DFT results

| crystal | space group | case | functional | remark | specific surface energy [J/m^2] |
|---|---|---|---|---|---|
| příbramite (CuSbSe2) | Pnma | (001) facet | r2SCAN+rVV10 | - | 0.30 |
| Co1 Os3 (221) | Pm-3m | no spin | r2SCAN | - | 3.06 |
| PbCl2-type ThS2 | Pnma | (010) surface | r2SCAN+rVV10 | - | 0.87 |
| Ba5Nb2O10 | Cmc21 | (001) surface | r2SCAN | - | 0.58 |
| Sb2 Sn1 Zn1 (116) | I-42d | - | r2SCAN | - | 0.56 |
| Al16 Pd3 Y4 (001) | P4/mmm | - | r2SCAN | - | 1.16 |
| Al1 Lu3 O6 (11-20) | R-3 | - | r2SCAN | - | 1.65 |
| Pd2 Se3 (110) | Pbcn | - | r2SCAN+rVV10 | - | 0.74 |
| alpha-Ag3VO4 (31-2) | - | - | r2SCAN | - | 0.49 |
| As4 Be1 Mg1 Sn2 (101) | I-4 | - | r2SCAN+rVV10 | - | 0.80 |
| Ge2 Rh4 Y1 (011) | Pnma | - | r2SCAN | - | 1.74 |
| ordered Mg0.5Cd0.5GeP2 (105) | I-4 | - | r2SCAN+rVV10 | may be polar | 1.02 |
| Mo2 Nb1 W3 (001) | Imma | - | r2SCAN | - | 3.15 |
| Cr1 Ge1 Nb1 (11-21) | P-62m | no spin | PBEsol | - | 2.32 |
| Ga8 Ho3 Rh3 (010) | Immm | - | r2SCAN | - | 1.44 |
| Al2 Ti3 (103) | I4/mmm | - | r2SCAN | - | 1.93 |
| Cr1 Nb4 Si3 (110) | I4/mcm | - | r2SCAN | - | 2.39 |
| Zr6FeGa2 | P-62m | (21-30) surface | r2SCAN | - | 1.75 |
| Hf1 Mo1 N2 (10-11) | P-6m2 | - | r2SCAN | - | 1.87 |
| ZnAlBS4 | I-4 | (110) surface | r2SCAN | - | 0.63 |
| Mn3Ni5 | Cmmm | (221) surface | r2SCAN | - | 2.17 |
| NiMnIn2O6 | P21/c | (010) surface | r2SCAN | - | 1.52 |
| BaCuSiTe3 | Pc | (010) surface | r2SCAN | - | 0.25 |
| Au3 Mg2 Y1 (11-20) | P-3m1 | - | r2SCAN | - | 1.05 |
| Cu1 Mg2 Zr1 (116) | I4/mmm | - | r2SCAN | - | 1.46 |
| Ga1 Sn3 Zr5 (11-20) | P63/mcm | - | r2SCAN | - | 1.67 |
| Ba1 H1 I1 O1 (11-20) | P63mc | - | r2SCAN+rVV10 | - | 0.37 |
| Cu1 Ga1 Se4 Sn1 (110) | I-4 | - | r2SCAN | - | 0.49 |
| Mg3 Se2 Te1 (310) | Cmc21 | - | r2SCAN | - | 0.44 |
| Bi6 Ir1 O12 (0001) | R-3 | - | r2SCAN | perhaps lowered by a distortion | 0.40 |
| Cu2 S2 Se2 Si1 Zn1 (100) | C2 | - | r2SCAN+rVV10 | - | 0.79 |
| Ce3 Sn5 (221) | Cmcm | - | r2SCAN | - | 0.72 |